Task: estimate the rev-vdW-DF2 result for H2 adsorbed on an aluminum-terminated Al3Ta(110) slab precovered with 10.0 carbon atoms per nm² (simulation cell of 1.4 nm² in the surface plane) (remark: this method missed its lab check on clean surfaces; the surface itself rearranges; the layer rearranges into a lower form than its reference; may include a further rebuilding of the surface).
Answer: adsorption energy E_ads (negative = bound) -0.05 eV and adsorption energy difference from the bare surface (positive if weaker) 0.01 eV

Q: What does HISS give for V_O with added F near the a-SiO2/a-InGaZnO4 interface (distance from interface 2 into the amorphous SiO2: 0.1 Å) (remark: one site in one model; shallow levels aren't counted)?
A: The stable charge state at the VBM of amorphous InGaZnO4 is 1 e and the stable charge state at the CBM of amorphous InGaZnO4 is -1 e.

Task: estimate the DFT-HSE06 result for the O self-interstitial (O_i) in hexagonal La2O3 (M_tot = 0 μ_B at q = +2, M_tot = 1 μ_B at q = +1, metastable state at q = +1) (remark: one charge is never the lowest (negative U); from an extrapolated curve; such barriers missed their lab check, and real ones can be far lower).
Answer: classical barrier for electron capture at charge state +2 (configuration-coordinate diagram) 0.01 eV and non-radiative electron-capture barrier by Marcus theory, starting from charge state +2 0.03 eV

Q: What does r2SCAN+rVV10 on r2SCAN geometries give for one impact of a neutral 25 eV Ar atom on initially bare TiN(100), after 2.8 exchanges per nm² of N for 3 Cl (incident along the normal, aimed at a point 0.1 Å from the highest Ti atom, on a line that passes 0.10 Å from Ti at the top and 0.09 Å from N 1.9 Å below the top, slab at 0 K, at the moment of the greatest force on the projectile) (remark: not checked against measurements; one trajectory, not a mean)?
A: The E_pot − E_pot(slab at rest, projectile at ∞) is 15.83 eV.